First-principles data

## Na6PdF12 (P-1, triclinic)
DFT (r2SCAN) results
average Bader volume of Na: 8.3 Å^3
average Bader volume of Pd: 10.5 Å^3
average Bader volume of F: 16.1 Å^3

## ScNbFe2 (P4/mmm, tetragonal)
DFT (r2SCAN) results
average Bader volume of Sc: 10.8 Å^3
average Bader volume of Nb: 14.5 Å^3
average Bader volume of Fe: 17.2 Å^3

## HfZr3Bi2 (Cmmm, orthorhombic)
DFT (r2SCAN) results
average Bader volume of Hf: 21.7 Å^3
average Bader volume of Zr: 19.0 Å^3
average Bader volume of Bi: 30.2 Å^3

## LaPd3Ge (Cmcm)
DFT (r2SCAN) results
average Bader volume of La: 21.2 Å^3
average Bader volume of Pd: 19.7 Å^3
average Bader volume of Ge: 16.0 Å^3

## C14H19N3O3 (P-1)
r2SCAN+rVV10 results
average Bader volume of C: 7.8 Å^3
average Bader volume of H: 6.1 Å^3
average Bader volume of O: 17.6 Å^3
average Bader volume of N: 15.0 Å^3

## LiBe2AlTe4 (I-42m, tetragonal)
r2SCAN+rVV10 results
average Bader volume of Li: 3.6 Å^3
average Bader volume of Be: 3.2 Å^3
average Bader volume of Al: 8.2 Å^3
average Bader volume of Te: 46.5 Å^3

## PdSn4 (Ccce, orthorhombic)
DFT (r2SCAN) results
average Bader volume of Pd: 20.5 Å^3
average Bader volume of Sn: 25.1 Å^3

## NbNiSe2 (P21/c, monoclinic)
r2SCAN+rVV10 results
average Bader volume of Ni: 11.6 Å^3
average Bader volume of Nb: 13.6 Å^3
average Bader volume of Se: 26.1 Å^3

## YPd2Al9 (I41/amd, tetragonal)
DFT (r2SCAN) results
average Bader volume of Y: 17.4 Å^3
average Bader volume of Pd: 29.1 Å^3
average Bader volume of Al: 13.9 Å^3

## BaIrO5 (P-1)
DFT (r2SCAN) results
average Bader volume of Ba: 22.5 Å^3
average Bader volume of Ir: 9.7 Å^3
average Bader volume of O: 12.9 Å^3

## YTa3O9 (P1, triclinic)
DFT (r2SCAN) results
average Bader volume of Y: 12.2 Å^3
average Bader volume of Ta: 9.2 Å^3
average Bader volume of O: 14.7 Å^3

## C17H14ClIO2S (P-1, triclinic)
r2SCAN+rVV10 results
average Bader volume of C: 10.1 Å^3
average Bader volume of H: 6.4 Å^3
average Bader volume of O: 16.6 Å^3
average Bader volume of S: 14.8 Å^3
average Bader volume of I: 44.0 Å^3
average Bader volume of Cl: 30.2 Å^3

## ScMg4Au5 (P4/mmm)
DFT (r2SCAN) results
average Bader volume of Sc: 10.6 Å^3
average Bader volume of Mg: 5.8 Å^3
average Bader volume of Au: 29.1 Å^3

## Hf4FeNiP2 (Pm, monoclinic)
DFT (r2SCAN) results
average Bader volume of Hf: 14.3 Å^3
average Bader volume of Fe: 17.2 Å^3
average Bader volume of Ni: 16.9 Å^3
average Bader volume of P: 19.5 Å^3

## Mn3O2F4 (C2, monoclinic)
r2SCAN+U results
average Bader volume of Mn: 8.7 Å^3
average Bader volume of O: 13.7 Å^3
average Bader volume of F: 13.1 Å^3

## RbTlPdBr4 (Pmmm, orthorhombic)
r2SCAN+rVV10 results
average Bader volume of Rb: 27.3 Å^3
average Bader volume of Tl: 31.1 Å^3
average Bader volume of Pd: 23.4 Å^3
average Bader volume of Br: 36.0 Å^3